Ag2Cd3P10 (R3m), Cd vacancy / r²SCAN with HSE06 band edges (remark: further charges may be stable) / emission FWHM at 300 K for hole capture in charge state -2 0.21 eV
CdZn3S4 (P-43m), Zn vacancy / r²SCAN with HSE06 band edges / emission linewidth at 300 K for electron capture by the -1 charge state 0.37 eV
Cd1 N8 Na4 U3 (R-3m), vacancy on the cadmium sublattice / r²SCAN with HSE06 band edges (remark: further charges may be stable) / emission linewidth at 300 K for electron capture by the +2 charge state 0.47 eV
O12 Y4 Zr3 (P-1), native oxygen interstitial / r²SCAN with HSE06 band edges / emission linewidth at 300 K for electron capture by the +1 charge state 0.65 eV
chalcopyrite GaAlP<sub>2</sub>, vacancy on the aluminum sublattice / r²SCAN with HSE06 band edges (remark: further charges may be stable) / emission FWHM at 300 K for hole capture in charge state -2 0.23 eV
Mo1 O7 Te1 Zn2 (P2<sub>1</sub>), thulium atom occupying a tellurium lattice site / r²SCAN with HSE06 band edges / emission linewidth at 300 K for electron capture by the 0 charge state 0.59 eV
Cd2 Na14 O9 (P-3), native oxygen interstitial / r²SCAN with HSE06 band edges / emission linewidth at 300 K for electron capture by the +1 charge state 0.48 eV
zinc-blende GeSi, magnesium atom occupying a germanium lattice site / r²SCAN with HSE06 band edges / emission linewidth at 300 K for electron capture by the 0 charge state 0.18 eV
Hg2 Rb2 Sn1 Te4 (C2/m), tin on the mercury site / r²SCAN+rVV10 with HSE06 band edges (remark: further charges may be stable) / emission linewidth at 300 K for electron capture by the +2 charge state 0.25 eV
Co3 O6 Y1 (C2/m), vacancy on the cobalt sublattice, 2d site at (0, 0.5, 0.5) / r²SCAN with HSE06 band edges (remark: further charges may be stable) / emission linewidth at 300 K for electron capture by the 0 charge state 0.32 eV
Al1 N2 Sc1 (Pmc2<sub>1</sub>), aluminum on the nitrogen site, Wyck. 2a, frac. coords. 0 0.18 0.56 / r²SCAN with HSE06 band edges (remark: further charges may be stable) / emission FWHM at 300 K for hole capture in charge state +2 0.51 eV
Al1 O6 Te1 Y1 (P-31c), magnesium atom occupying an aluminum lattice site / r²SCAN with HSE06 band edges (remark: further charges may be stable) / emission linewidth at 300 K for electron capture by the 0 charge state 0.72 eV
SiB3 (Imma), P on Si's site, site 8i at 0.23 0.25 0.56 / r²SCAN with HSE06 band edges (remark: further charges may be stable) / emission FWHM at 300 K for hole capture in charge state 0 0.39 eV
B-ditantalum pentoxide, sulfur atom occupying an oxygen lattice site, 8f (0.11, 0.45, 0.97) / r²SCAN with HSE06 band edges (remark: further charges may be stable) / emission linewidth at 300 K for electron capture by the +1 charge state 0.62 eV
BaCu2GeSe4 (P3121), Cr on Cu's site / r²SCAN+rVV10 with HSE06 band edges / emission linewidth at 300 K for electron capture by the +1 charge state 0.21 eV
Mg1 Se8 Zn7 (F-43m), tantalum atom occupying a magnesium lattice site / HSE06 (remark: further charges may be stable) / emission linewidth at 300 K for electron capture by the +2 charge state 0.28 eV